Computed values

Within PBEsol, RbCsPdC2 (space group P3m1, #156) is found to have a c33 of 236.2 GPa, a c44 of 4.37 GPa and a VRH Poisson's ratio of 0.325.
Within PBEsol, KHgF (space group P4/nmm, #129) is found to have a c33 of 18.37 GPa, a c44 of 3.93 GPa, a VRH Poisson's ratio of 0.317, a longitudinal wave velocity of the polycrystalline aggregate of 2.164 km/s, a S-wave velocity of the polycrystalline material of 1.119 km/s and a θD^el of 130.3 K.
Within HSE06, LaFeSi3 (space group I4mm, #107) is found to have a c33 of 221.1 GPa, a c44 of 73.18 GPa, a VRH Poisson's ratio of 0.243, a longitudinal wave velocity of the polycrystalline aggregate of 6.349 km/s, a S-wave velocity of the polycrystalline material of 3.700 km/s and a θD^el of 478.4 K.
stannite-type Cu2ZnSiSe4 was studied in PBEsol, where its c33 equals 97.76 GPa, its c44 equals 41.48 GPa, its VRH Poisson's ratio equals 0.321, its longitudinal wave velocity of the polycrystalline aggregate equals 4.608 km/s, its S-wave velocity of the polycrystalline material equals 2.367 km/s and its θD^el equals 286.9 K.
Within rVV10, HfSn4Se9Te (space group P3m1) is found to have a c33 of 34.45 GPa, a c44 of 8.89 GPa and a VRH Poisson's ratio of 0.288.
Within HSE06, In2SbS (space group P4/mmm) is found to have a c33 of 116.1 GPa, a c44 of 26.22 GPa, a VRH Poisson's ratio of 0.276, a longitudinal wave velocity of the polycrystalline aggregate of 4.067 km/s, a S-wave velocity of the polycrystalline material of 2.263 km/s and a θD^el of 256.0 K.
Within vdW-DF2, RbLi2SeCl (space group I4mm, #107) is found to have a c33 of 34.06 GPa, a c44 of 6.91 GPa and a VRH Poisson's ratio of 0.284.
YSbSe (space group I4/mmm, #139) was studied in PBEsol, where its c33 equals 142.8 GPa, its c44 equals 32.22 GPa, its VRH Poisson's ratio equals 0.268, its longitudinal wave velocity of the polycrystalline aggregate equals 4.469 km/s, its S-wave velocity of the polycrystalline material equals 2.515 km/s and its θD^el equals 286.6 K.
Ta2Ti2Ru (space group I4/mmm, #139) was studied in r2SCAN, where its c33 equals 197.2 GPa, its c44 equals 102.6 GPa, its VRH Poisson's ratio equals 0.324, its longitudinal wave velocity of the polycrystalline aggregate equals 4.919 km/s, its S-wave velocity of the polycrystalline material equals 2.508 km/s and its θD^el equals 327.8 K.
Ca2OTe (space group P4/nmm, #129) was studied in PBEsol, where its c33 equals 104.5 GPa, its c44 equals 19.64 GPa and its VRH Poisson's ratio equals 0.345.
Within HSE06, YZrCu2Al2 (space group P-6m2, #187) is found to have a c33 of 129.4 GPa, a c44 of 59.98 GPa, a VRH Poisson's ratio of 0.235, a longitudinal wave velocity of the polycrystalline aggregate of 5.642 km/s, a S-wave velocity of the polycrystalline material of 3.320 km/s and a θD^el of 413.6 K.
Ti4AlC2S (space group P-6m2, #187) was studied in HSE06, where its c33 equals 334.3 GPa, its c44 equals 144.8 GPa, its VRH Poisson's ratio equals 0.173, its longitudinal wave velocity of the polycrystalline aggregate equals 9.047 km/s, its S-wave velocity of the polycrystalline material equals 5.691 km/s and its θD^el equals 793.6 K.
Sc2In2GaN5 (space group R-3m, #166) was studied in PBEsol, where its c33 equals 379.8 GPa, its c44 equals 86.28 GPa, its VRH Poisson's ratio equals 0.286, its longitudinal wave velocity of the polycrystalline aggregate equals 7.046 km/s, its S-wave velocity of the polycrystalline material equals 3.859 km/s and its θD^el equals 570.0 K.
Ca2AuP (space group R3m, #160) was studied in PBEsol, where its c33 equals 60.44 GPa, its c44 equals 20.30 GPa, its VRH Poisson's ratio equals 0.304, its longitudinal wave velocity of the polycrystalline aggregate equals 3.699 km/s, its S-wave velocity of the polycrystalline material equals 1.963 km/s and its θD^el equals 220.7 K.
Within rVV10, AlGaSSe2 (space group R3m, #160) is found to have a c33 of 54.51 GPa, a c44 of 10.19 GPa and a VRH Poisson's ratio of 0.283.
Within PBEsol, LaCoAl5 (space group P4/mmm, #123) is found to have a c33 of 193.5 GPa, a c44 of 60.28 GPa, a VRH Poisson's ratio of 0.205, a longitudinal wave velocity of the polycrystalline aggregate of 6.407 km/s, a S-wave velocity of the polycrystalline material of 3.901 km/s and a θD^el of 488.1 K.